According to rev-vdW-DF2 with HSE06 band edges, interstitial Co in Pb2ZrTiO6 in R3m (with the pure elements as reservoirs) (remark: a lower state may be missing; not checked against measurements) has a formation energy for E_F in the middle of the band gap of 1.52 eV and a preferred defect charge q with the electron chemical potential at mid-gap of 2 e.
According to r2SCAN ΔSCF on r2SCAN+rVV10 geometries, a Ge atom (in GeH3; bonded to 3 H, and to 3 Cu of the surface) of the adsorbed product of the step GeH4 → GeH3* + H* on bare Cu(111) (coverage 1.14 per nm²) (remark: not checked against measurements; a 3p hole stands in for the 3d one; the product may have lower forms) has a XPS chemical shift of Ge 3d5/2 vs. Ge bonded to 4 H in GeH4(g) (adsorbate-free surface work function added) of -2.69 eV, a Ge 3d5/2 binding-energy shift excluding final-state relaxation, with the pre-adsorption surface work function added (reference: Ge bonded to 4 H in gas-phase GeH4) of 0.71 eV and a final-state (FS) term of the Ge 3d5/2 CLS (ref. Ge bound to 4 H in GeH4 gas, adsorbate-free surface WF added) of -3.40 eV.
At the optB88-vdW//rev-vdW-DF2 level, the reaction Ti(N(CH3)2)Cl2* → Ti(N(CH3)2)Cl* + Cl* on Si/Ti-terminated Ti5Si3(0001) (remark: the same calculation in rev-vdW-DF2 missed its lab check; the program warned about an electronic state) shows an E_a from the adsorbed reactant of 0.44 eV.
At the r²SCAN level, vacant O site near the boundary between non-crystalline La2O3 and non-crystalline HfO2 (d = 5.2 Å from interface 2 into a-HfO2, local coordination 3 × Hf, E_F = E_V (a-La2O3), μ ref. O2 molecule) (remark: one site in one model; includes a wider rearrangement of the stack; not checked against measurements) shows an E_form(q = +1) of 3.76 eV.
According to LAK ΔSCF on r2SCAN geometries, an O atom (neighbours Zn at 1.90 Å (which has 4 O), Zn at 2.04 Å (4 O), In at 2.14 Å (5 O), In at 2.39 Å (6 O)) in amorphous InGaZnO_x (In/Ga/Zn molar ratio 1/1/2) (pristine, quenched model 8) (remark: not checked against measurements; a learned potential made the glass) has an O 1s core-level binding energy shift relative to the O average in the defect-free film of -0.04 eV.
At the RPBE on rescaled r2SCAN geometries level, the Ru-H pair (Ru on Al's site and interstitial H) in Al in Fm-3m (108-site supercell) (remark: not checked against measurements) shows an E_bind for the most energetically favourable geometry found (positive if bound) of 0.067 eV.
According to r2SCAN on HSE06 geometries, a titanium-for-silicon substitution complexed with a nitrogen-for-carbon substitution in 4H-SiC (4H polytype, charge 0, spin 1/2, on the hexagonal site of C and the quasi-cubic site of Si, about Cs symmetry, nucleus: N with 3 Si at 1.83 Å and 1 Ti at 2.11 Å, part of the defect, 2.11 Å from the atom with the most spin) has a ¹⁴N quadrupole coupling constant e²qQ/h of -1.88 MHz and a Voronoi spin population of the atom of 0.031 electrons.
At the r²SCAN level, the SiO2/4H-SiC(11-20) interface with one nearby Si atom replaced by C (0.9 Å into the 4H-SiC from interface 1, at a site bonded to 3 C + 1 O, Fermi level at the VBM of 4H-SiC, against graphite and Si) (remark: one site in one model; not checked against measurements) shows an E_form(q = +1) of 4.79 eV, an E_form(q = 0) of 4.29 eV, an E_form(q = -1) of 6.78 eV and an E_form(q = -2) of 9.81 eV.
According to optB88-vdW//rev-vdW-DF2, the surface reaction CoH(PF3)4_ads → Co(PF3)4_ads + H_ads on single-crystal Co(0001) (remark: this method puts whole depositions too far uphill) has a reaction energy for separately adsorbed reactants and products of -0.59 eV.
At the ωB97X-D3(BJ) level, the gas-phase oxidative addition MoHCp(CO)2 + H2O → MoH2Cp(OH)(CO)2 shows a partial charge on the product's molybdenum atom (Hirshfeld scheme) of 0.41 e.
At the ωB97M-V/C-PCM//B3LYP-D4 level, the aqueous cleavage of the Si-H bond of SiH(NH2)2-H (a cluster model of hydrogen-rich nitride or polysilazane) by water (in neat water with 3 additional explicit waters, associative route) (remark: this method missed its lab check; in ωB97M-V/SMD it lies below a neighboring minimum, so is no barrier from that side) shows a free energy of the second transition state (2 hydrogen transfers) with respect to the isolated reactants at 25 °C of 54.8 kJ/mol.
At the rev-vdW-DF2 level, substitutional Rh at the Co site 4.1 Å below the Al/Co-terminated CoAl(110) surface (remark: this method missed its lab check on pure metals) shows a substitution energy of Rh for Co relative to solid Rh and ferromagnetic bulk Co of -0.77 eV.